Calculated properties

With DFT (r2SCAN), we obtain for TiWB4 (Immm, orthorhombic) a states at Fermi level with spin-orbit coupling of 0.30 per eV per atom and a cohesive energy with spin-orbit coupling of 6.81 eV/atom. With DFT (r2SCAN), we obtain for MgPtGa3 (I4mm) a states at Fermi level with spin-orbit coupling of 0.30 per eV per atom. Calculations on ThZn2 (P6/mmm, hexagonal) with DFT (r2SCAN) yield a states at Fermi level with spin-orbit coupling of 0.93 per eV per atom. Calculations on TaCrSi4 (C2/m) with DFT (r2SCAN) yield a states at Fermi level with spin-orbit coupling of 0.31 per eV per atom and a cohesive energy with spin-orbit coupling of 5.19 eV/atom. Calculations on SrNbIr2Al (I-4m2, tetragonal) with DFT (r2SCAN) yield a states at Fermi level with spin-orbit coupling of 0.68 per eV per atom. With DFT (r2SCAN), we obtain for Mg3Au2Ga3 (Cmcm, orthorhombic) a states at Fermi level with spin-orbit coupling of 0.30 per eV per atom. Calculations on Hf2Rh3Zn2 (C2/m, monoclinic) with DFT (r2SCAN) yield a states at Fermi level with spin-orbit coupling of 0.37 per eV per atom and a cohesive energy with spin-orbit coupling of 5.16 eV/atom. Calculations on Na2LiGaSb2 (Ibam) with r2SCAN+rVV10 yield a states at Fermi level with spin-orbit coupling of 0.04 per eV per atom. Calculations on AuZn8 (I4/mmm, tetragonal) with DFT (r2SCAN) yield a states at Fermi level with spin-orbit coupling of 0.30 per eV per atom. Calculations on Cu2GeTe3 (copper germanium telluride) (P1, triclinic) with r2SCAN+rVV10 yield a states at Fermi level with spin-orbit coupling of 0.19 per eV per atom. With r2SCAN+rVV10, we obtain for Bi3Sb2 (Cm) a states at Fermi level with spin-orbit coupling of 0.03 per eV per atom. Calculations on Ba6IrBi2 (P21/c, monoclinic) with r2SCAN+rVV10 yield a states at Fermi level with spin-orbit coupling of 0.33 per eV per atom.